Simulation summary

We ran r²SCAN+rVV10 on Ge1 I6 Pu1 (space group C2/m) and found that its number of electrons in occupied 5p states per I atom is 5.1 and its I 5p-band center vs. VBM (occupied states) is -1.69 eV. We ran r2SCAN on TiFeNiPt (space group Pmmm) and found that its saturation magnetic polarisation J_s is 0.42 T and its spin polarization of the density of states at the Fermi level is -81 %. We ran r2SCAN on TiNiCuIn (space group F-43m) and found that its mean Bader effective charge Q_B of Ti is 1.35 e, its mean Bader effective charge Q_B of Ni is -0.84 e, its mean Bader effective charge Q_B of Cu is -0.54 e and its mean Bader effective charge Q_B of In is 0.03 e. When Ba1 Hf1 Se3 (space group P63/mmc) is calculated with r²SCAN+rVV10, the nearest-neighbour Hf–Se distance is 2.65 Å and the nearest-neighbour Ba–Se distance is 3.58 Å. We ran r2SCAN on Cu5 Zn3 (space group P4/mmm) and found that its closest Cu–Cu contact distance is 2.49 Å and its nearest-neighbour Cu–Zn distance is 2.50 Å. We ran r2SCAN on B2 Ca1 Pd1 Pt6 Sr2 (space group R-3m) and found that its resistivity × MFP, worst axis is 47.1 ×10⁻¹⁶ Ω m². When H1 La1 O2 (space group P21/m) is calculated with r2SCAN, the mean Bader effective charge Q_B of La is 2.16 e, the mean Bader effective charge Q_B of O is -1.35 e and the mean Bader effective charge Q_B of H is 0.54 e. When Ca6 Ir1 Te2 (space group P-62m) is calculated with r²SCAN+rVV10, the absorption cross section per unit volume of a small sphere in water from 400 to 700 nm is 23 μm²/μm³ and the absorption cross section per unit volume of a small sphere in water from 700 to 1350 nm is 8.9 μm²/μm³. When orthorhombic ZnSiO3 pyroxene is calculated with r2SCAN, the electron effective mass m_e* along the a direction is 0.41 mₑ, the electron m* (∥ b) is 0.43 mₑ and the electron m* (∥ c) is 0.45 mₑ. When C10H10LiNO3 (space group C2) is calculated with HSE06, the calculated band gap is 2.97 eV. When Bi2 F2 O1 Sr2 Ti2 (space group I4/mmm) is calculated with r2SCAN (remark: With all its spins parallel, the crystal lies 34 meV per spin above this order in r2SCAN, which is far more than in the model. So its spins don't follow the model, and none of these values can be relied on), the average spin moment per Ti atom including induced moments is 0.69 Bohr magnetons. When As2 Co1 F12 (space group P-1) is calculated with r²SCAN+U+rVV10, the m_e* (DOS) is 22 mₑ, the effective density of states for electrons at T = 300 K is 2.6e+21 cm⁻³, the spacing of the two lowest conduction bands in the spin channel of the CBM is 0.30 eV, the effective mass (holes) is 50 mₑ, the intralayer hole effective mass is 33 mₑ and the hole density-of-states effective mass is 24 mₑ.